Calculated properties

Q: What does DD-PBE0 on HSE06 geometries give for Zr on Si's site next to interstitial O in alpha-quartz SiO2 (P3221) (charge +2, spin 1, about C1 symmetry, nucleus: Zr with 5 O at 1.89 to 2.36 Å, part of the defect, 3.45 Å from the atom with the most spin)?
A: The net unpaired spin inside the atomic Voronoi polyhedron is -0.001 electrons.

Q: What does DD-PBE0 on HSE06 geometries give for a Mn substitutional in Si (silicon) (charge +1, spin 1, about Td symmetry, nucleus: Si with 4 Si at 2.36 Å, 5.95 Å from the atom with the most spin, mean of 12 alike) (remark: may be spin-contaminated)?
A: The net unpaired spin inside the atomic Voronoi polyhedron is -0.019 electrons.

Task: estimate the PBEsol on HSE06 geometries result for a silicon–germanium divacancy in zinc blende Si$_{0.5}$Ge$_{0.5}$ (F$\bar{4}$3m) (an ordered alloy, charge -2, spin 1, about Cs symmetry, nucleus: Ge with 4 Si at 2.40 to 2.43 Å, 4.06 Å from the atom with the most spin, mean of 2 alike) (remark: not a gapped ground state in this method).
Answer: net unpaired spin inside the atomic Voronoi polyhedron 0.029 electrons

Q: What does DFT-HSE06 give for an As vacancy paired with a substitutional N impurity at the As site in GaAs (gallium arsenide) (charge 0, spin 1/2, about C1 symmetry, nucleus: Ga with 4 As at 2.45 to 2.46 Å, 4.08 Å from the atom with the most spin) (remark: this charge is never the stable one)?
A: The net unpaired spin inside the atomic Voronoi polyhedron is 0.021 electrons, the s-orbital spin population in the atom's PAW sphere is 0.005 electrons, the N$_p$↑ − N$_p$↓ in the atom's PAW sphere is 0.009 electrons and the atomic d spin population ρ$_d$ (PAW sphere) is 0.003 electrons.

Task: estimate the DFT-HSE06 result for interstitial Ni in 4H-SiC (P63mc) (4H polytype, charge +2, spin 1, about C3v symmetry, nucleus: Si with 4 C at 1.87 to 1.93 Å, 3.78 Å from the atom with the most spin, mean of 3 alike).
Answer: net unpaired spin inside the atomic Voronoi polyhedron 0.011 electrons, s-orbital spin population in the atom's PAW sphere 0.001 electrons, N$_p$↑ − N$_p$↓ in the atom's PAW sphere 0.004 electrons and atomic d spin population ρ$_d$ (PAW sphere) 0.002 electrons

Q: What does r2SCAN on HSE06 geometries give for interstitial Ti in monoclinic hafnium oxide (P2$_1$/c) (charge +3, spin 1/2, about C1 symmetry, nucleus: Hf with 7 O at 2.00 to 2.29 Å, 3.17 Å from the atom with the most spin)?
A: The net unpaired spin inside the atomic Voronoi polyhedron is 0.007 electrons.

Task: estimate the DD-PBE0 on HSE06 geometries result for a substitutional P impurity at the Si site paired with a substitutional C impurity at the Si site in beta-silicon nitride (P6$_3$/m) (charge 0, spin 1/2, about C1 symmetry, nucleus: Si with 4 N at 1.72 to 1.74 Å, 2.52 Å from the atom with the most spin).
Answer: net unpaired spin inside the atomic Voronoi polyhedron 0.034 electrons

Task: estimate the DFT-HSE06 result for a vacancy of La in hexagonal La2O3 (P-3m1) (charge -2, spin 1/2, about Cs symmetry, nucleus: La with 7 O at 2.30 to 2.96 Å, 2.86 Å from the atom with the most spin, mean of 2 alike) (remark: this charge is never the stable one; the state is in doubt).
Answer: net unpaired spin inside the atomic Voronoi polyhedron -0.008 electrons, s-orbital spin population in the atom's PAW sphere -0.001 electrons, N$_p$↑ − N$_p$↓ in the atom's PAW sphere -0.002 electrons, atomic d spin population ρ$_d$ (PAW sphere) -0.004 electrons and f-electron spin density integrated over the atomic PAW sphere -0.001 electrons

Q: What does r2SCAN on HSE06 geometries give for interstitial O paired with a substitutional Si impurity at the In site in bixbyite indium oxide (charge +2, spin 1/2, on the In site with 6 O at a mean 2.19 Å, about C1 symmetry, nucleus: O with 1 Si at 1.77 Å and 2 In at 2.21 to 2.25 Å, 2.36 Å from the atom with the most spin)?
A: The net unpaired spin inside the atomic Voronoi polyhedron is 0.103 electrons.

Q: What does DD-PBE0 on HSE06 geometries give for interstitial P in InP (indium phosphide) (charge 0, spin 1/2, about Cs symmetry, nucleus: In with 4 P at 2.45 to 2.60 Å, 2.45 Å from the atom with the most spin)?
A: The net unpaired spin inside the atomic Voronoi polyhedron is 0.009 electrons.

Task: estimate the r2SCAN on HSE06 geometries result for interstitial H paired with a substitutional B impurity at the Si site in Si$_2$N$_2$O (disilicon dinitride oxide) (Cmc2$_1$) (charge -1, spin 1/2, about C1 symmetry, nucleus: Si with 1 O at 1.63 Å and 3 N at 1.72 to 1.73 Å, 2.84 Å from the atom with the most spin) (remark: this charge is never the stable one).
Answer: net unpaired spin inside the atomic Voronoi polyhedron -0.001 electrons

Task: estimate the DFT-HSE06 result for a substitutional N impurity at the O site in ordered Hf$_{0.5}$Zr$_{0.5}$O$_2$ (Pc) (polar orthorhombic phase, Hf and Zr in alternate (001) planes, charge +2, spin 1/2, on the O site with 2 Hf and 1 Zr at a mean 2.11 Å, about C1 symmetry, nucleus: Hf with 6 O at 1.99 to 2.29 Å and 1 N at 2.10 Å, 2.1 Å from the atom with the most spin).
Answer: net unpaired spin inside the atomic Voronoi polyhedron 0.001 electrons and atomic d spin population ρ$_d$ (PAW sphere) -0.002 electrons

Q: What does r2SCAN on HSE06 geometries give for Fe on Zr's site in monoclinic ZrO2 (P21/c) (charge +2, spin 3, about C1 symmetry, nucleus: Fe with 6 O at 1.80 to 2.21 Å, part of the defect and with the most spin)?
A: The net unpaired spin inside the atomic Voronoi polyhedron is 3.421 electrons.

Task: estimate the DFT-HSE06 result for interstitial H next to interstitial H in HfSiO4 (I41/amd) (charge -1, spin 1/2, about C2 symmetry, nucleus: Hf with 8 O at 2.11 to 2.31 Å, 3.1 Å from the atom with the most spin, mean of 2 alike) (remark: this charge is never the stable one).
Answer: net unpaired spin inside the atomic Voronoi polyhedron 0.002 electrons and atomic d spin population ρ$_d$ (PAW sphere) 0.002 electrons

Q: What does r2SCAN on HSE06 geometries give for an O substitutional in diamond (carbon) (charge -1, spin 1/2, about Cs symmetry, nucleus: C with 4 C at 1.54 to 1.55 Å, 2.51 Å from the atom with the most spin, mean of 2 alike)?
A: The net unpaired spin inside the atomic Voronoi polyhedron is 0.010 electrons.

Task: estimate the DD-PBE0 on HSE06 geometries result for interstitial H in cubic yttrium oxide (Ia$\bar{3}$) (charge 0, spin 1/2, about C3 symmetry, nucleus: Y with 6 O at 2.25 to 2.32 Å, 4.14 Å from the atom with the most spin, mean of 3 alike) (remark: this charge is never the stable one).
Answer: net unpaired spin inside the atomic Voronoi polyhedron 0.000 electrons